crystal & symmetry & system & functional & remark & result & expt. \\
\hline
the aqueous reaction SiF3(SiH2SiH3) + H2O2 → SiF3(OSiH2SiH3) + H2O & - & undissociated molecules at 1 mol/L in pure water, no explicit solvent & PBE0-D3(BJ)/SMD//B3LYP-D4 & checked against only a few measurements & Gibbs energy of reaction at 25 °C -501.7 kJ/mol & - \\
clean α-MoO₃(010) & - & ligand transfer O* + GeF4 → O-GeF3* + F*, which hands F to a top Mo atom (originally bonded to 6 O), 1.29 nm² slab cell & transition-state theory on r²SCAN+rVV10 & not checked against measurements; the slab may be too thin & log10 of the rate of crossing the barrier in s⁻¹ (from the gas at 1 Torr, per free site, 150 °C) -3.9; log10 of the rate of crossing the barrier in s⁻¹ (from the gas at 1 Torr, per free site, 250 °C) -3.0; log10 of the rate of crossing the barrier in s⁻¹ (from the gas at 1 Torr, per free site, 350 °C) -2.4; log10 of the rate constant of crossing the barrier in s⁻¹ (from the adsorbed state, 150 °C) 2.9; log10 of the rate constant of crossing the barrier in s⁻¹ (from the adsorbed state, 250 °C) 4.6; log10 of the rate constant of crossing the barrier in s⁻¹ (from the adsorbed state, 350 °C) 5.7 & - \\
indium zinc oxide (amorphous, 1 In per 1 Zn) & - & Zn atom (bonded to 4 O at 1.94 to 2.03 Å), quenched sample no. 6, free of defects & r²SCAN with semicore states & such values missed their lab check; a learned potential made the glass & quadrupole coupling C_Q of ⁶⁷Zn 13.4 MHz & - \\
ordinary Ge-Ge bond near the interface between GeO₂ and Ge(001) (model 2) & - & Ge side of interface 1, d = 0.0 Å & hybrid DFT (HSE06) & one site in one model; shallow levels aren't counted & stable charge across the gap of Ge 0.00 e & - \\
WSi₂ (tungsten silicide) & I4/mmm & freestanding 4.09 nm thick membrane with (110) surface orientation, made, 18-layer slab at 300 K, current in the [11̄1̄] direction, from site projections within atomic spheres & DFT (r2SCAN) & - & share of the ballistic conductance (layer 13 from the top, W/Si) 3.0 %; share of the ballistic conductance (layer 14 from the top, W/Si) 3.1 %; share of the ballistic conductance (layer 15 from the top, W/Si) 3.8 %; share of the ballistic conductance (layer 16 from the top, W/Si) 4.5 %; share of the ballistic conductance (layer 17 from the top, W/Si) 5.6 %; share of the ballistic conductance (layer 18 from the top, W/Si) 19.8 % & - \\
zinc-blende ZnSe & F-43m & vacancy of Se next to interstitial H, charge -1, atom: Se with 4 Zn at 2.43 to 2.86 Å, 3.7 Å from the defect & PBEsol ΔSCF on r²SCAN geometries & such values missed their lab check, which had only other elements & core-level Se 3d binding-energy shift (relative to the perfect crystal) -0.50 eV & - \\
OH-terminated amorphous SiO₂ (4.1 OH nm⁻²) & - & etch step (*O)SiF3 + Cl2(g) → *OCl + SiClF3(g) (Cl2 breaking the last Si-O back bond; once the site has reacted with 1 HF), reacting Si initially has nearest neighbors F at 1.56, 1.57 and 1.58 Å and O at 1.59 Å and loses its bond to the one at 1.59 Å, 1.45 nm² cell & rev-vdW-DF2//r²SCAN+rVV10 & not checked against measurements; one patch of a glass that a learned potential made; one site of one small amorphous model; the surface is metastable, as it has a lower form & adsorption energy before reaction (negative if bound) -0.38 eV; reaction energy (from the separated reactants to the separated products) 1.36 eV; reaction energy (from the separated reactants to the adsorbed products, before desorption) 1.03 eV; desorption energy of the gaseous product 0.33 eV & - \\
cubic boron monoarsenide & F4̄3m & complex of a B vacancy and a substitutional Si impurity at the B site (VB–SiB), ground-state structure at each charge state q & DFT (r2SCAN) & not checked against measurements & lowest principal value of the elastic dipole (positive if it expands the crystal) (charge -1, Fermi level at the valence band top) 2.9 eV; middle principal value of the elastic dipole (positive if it expands the crystal) (charge -1, Fermi level at the valence band top) 12.4 eV; highest principal value of the elastic dipole (positive if it expands the crystal) (charge -1, Fermi level at the valence band top) 14.1 eV & - \\
InP (indium monophosphide) & - & substitutional Ni impurity at the In site (NiIn), total magnetic moment 3 μB for q = 0 and 2 μB for q = -1 & HISS & this method missed its lab check & transition level above valence band (0/-1) 0.12 eV; transition level below conduction band (0/-1) 1.61 eV & InP (F-43m): defect level above the valence band = 0.48 eV (for Ni, first acceptor, isolated substitutional, DLTS) \\
niobium adatom on rhodium (100) & - & - & r²SCAN+rVV10 & this method missed its lab check on metal adatoms; the adatom is metastable, as it's lower once it enters or rearranges the surface; the program warned about an electronic state & adsorption energy from the free atom (negative if bound) -7.562 eV & - \\
three-coordinated Si bonded to one Ge, one O and one Si near the interface of HfO₂/SiO₂ on Si₀.₅Ge₀.₅(001) biaxially strained to Si & - & 0.4 Å into the Si0.5Ge0.5 from interface 4, the lower (001) face of Si0.5Ge0.5 against SiO2, total charge 0, reaction: Si-H + HF → Si-F + H2 & DFT (r2SCAN) & one path at one site in one model; not checked against measurements & forward barrier 1.60 eV; reverse barrier 2.59 eV; reaction energy (final less initial state) -0.99 eV & - \\
m-hafnium(IV) oxide & - & complex of interstitial N and a substitutional Ta impurity at the Hf site (Nᵢ–Ta_Hf), ground-state structure at each charge state q & DFT (r2SCAN) & the pair may not be bound; not checked against measurements & relaxation volume (charge +2, Fermi level at the valence band top) -1.8 Å³; relaxation volume (charge +2, Fermi level at the conduction band bottom) 0.0 Å³; slope of the formation energy with tensile biaxial strain in the (001) plane (charge +2, Fermi level at the valence band top) -6 meV/%; slope of the formation energy with tensile strain under uniaxial stress along [100] (charge +2, Fermi level at the valence band top) 66 meV/% & - \\